According to PET-MAD-S 1.6 (machine-learned potential), SiSn (P3m1) (-1.5% biaxial strain in the (0001) plane) has an E_strain of 4.805 meV per atom and an avg. in-plane stress (+ = tension) of -1.924 GPa.

At the vdW-DF-cx level, V2S3Se (P3m1, #156) (using the Cr2S3Se cell parameters) shows a net magnetization of 0.18 μ_B/atom.

According to DFT (r2SCAN), Pt3In2 (P6_3/mmc, #194) (-2% uniaxial deformation along [1-100]) has a mean atomic volume of 18.8 Å³ per atom.

According to DFT (r2SCAN), MgLa3S (Pmmm, #47) has a calculated bandgap of 0.00 eV.

According to DFT-PBEsol, Zr4V5 (I4/mmm) (spins ferromagnetic) (remark: doubtful) has a net magnetization of 0.03 μ_B/atom.

At the DFT (r2SCAN) level, CdAlNO (Pmc2_1, #26) shows a mean atomic volume of 12.8 Å³ per atom.

According to WC, TlBiCl6 (R-3m, #166) has a mean atomic volume of 31.8 Å³ per atom.

At the Stillinger-Weber (force field) level, Hg6S5Te (C2, #5) shows a G_H of 21.93 GPa, a Young's modulus E in the Hill approximation of 58.97 GPa, a VRH Poisson's ratio of 0.344, a longitudinal sound velocity v_l (polycrystalline) of 3.437 km s⁻¹, an isotropic aggregate V_S of 1.674 km s⁻¹ and a Debye temperature Θ_D from the average sound velocity of 188.1 K.